Calculated properties

B2 MnNi [Pm-3m] was studied in AM05, where its magnetic moment per atom equals 2.17 Bohr magnetons per atom.
Within GGA-PBEsol, a (100)-oriented tetragonal CGe2Mn2Zr2 surface [I4/mmm] (thickness t = 3.8 Å) is found to have a magnetic moment per atom of 0.58 Bohr magnetons per atom.
a (110)-oriented monoclinic CoCr2Se4 surface [C2/m] (thickness t = 6.8 Å) was studied in HSE, where its magnetic moment per atom equals 1.00 Bohr magnetons per atom.
Within HSE, the (010) surface of Fe4Co4PtNi [Amm2] (7.2 Å film) is found to have a magnetic moment per atom of 2.13 Bohr magnetons per atom.
A sheet of Hf2Zr2VSe10 [C2/m] (2 layers) was studied in optB88-vdW, where its magnetic moment per atom equals 0.08 Bohr magnetons per atom.
Within r²SCAN, a film with its surfaces parallel to the (110) planes of MnTiW2 (thickness ~9 Å, Zr replacing the outermost Ti atoms) is found to have a magnetic moment per atom of 0.41 Bohr magnetons per atom.
A film with its surfaces parallel to the (10-10) planes of Bi2PdSn3Sr3 (about 14 Å thick, orientation given in the ordered crystal's axes, with europium in place of the outermost strontium) was studied in GGA-PBEsol, where its magnetic moment per atom equals 0.77 Bohr magnetons per atom.
Within AM05, cubic FeGa3N4 [P-43m] (remark: not the ground state) is found to have a magnetic moment per atom of 0.62 Bohr magnetons per atom.
A film with its surfaces parallel to the (10-10) planes of Cr2Ti (thickness ~8 Å, Mn replacing the outermost Cr atoms) was studied in GGA-PBEsol, where its magnetic moment per atom equals 0.13 Bohr magnetons per atom.
a (100)-oriented tetragonal GaMnNiPd surface [I-4m2] (thickness t = 5.7 Å) was studied in r²SCAN+rVV10, where its magnetic moment per atom equals 1.17 Bohr magnetons per atom.
Within HSE, a (100)-oriented tetragonal Ni4Pd4Rh surface [I4/mmm] (thickness t = 7.9 Å) (remark: doubtful: the cells may be in different spin or electronic states, so their differences needn't come from the stated change) is found to have a magnetic moment per atom of 0.79 Bohr magnetons per atom.
Within r²SCAN, the (100) surface of BaFe2Se4 [I4/m] (7.7 Å film) is found to have a magnetic moment per atom of 0.86 Bohr magnetons per atom.
The (110) surface of Mn2AlSi [P4/mmm] (6.1 Å film) was studied in r²SCAN+rVV10, where its magnetic moment per atom equals 1.52 Bohr magnetons per atom.
a (110)-oriented cubic CoGaMnRu surface [F-43m] (thickness t = 8.2 Å) was studied in GGA-PBEsol, where its magnetic moment per atom equals 0.69 Bohr magnetons per atom.
Within GGA-PBEsol, a (100)-oriented tetragonal FeNb2 surface [I4/mmm] (thickness t = 6.2 Å) is found to have a magnetic moment per atom of 0.29 Bohr magnetons per atom.
a (100)-oriented tetragonal Al2FeMn surface [I-4m2] (thickness t = 7.2 Å) was studied in LDA, where its magnetic moment per atom equals 1.21 Bohr magnetons per atom.